DFT results

[DFT (r2SCAN)] Pt2CoMgB in P4/mmm, using the MgCoNi2B cell parameters (remark: doubtful: the run may have ended in a false, metastable or unconverged electronic or spin state): bulk elastic modulus = 358 GPa
[mBEEF] Ba3Bi2Se7 in I4/mmm: near-Fermi-level density of states (DOS, window half-width ≈ 0.4 eV) = 0.485 states/eV per atom
[DFT (PBEsol)] PdNiFe2Te8 in C2/m, using the Fe2PdPtTe8 cell parameters: net magnetic moment μ = 0.1 μB/atom
[DFT-LDA] ZrPt2Se4Te2 in P3m1: near-Fermi-level density of states (DOS, window half-width ≈ 0.2 eV) = 0.255 states/eV per atom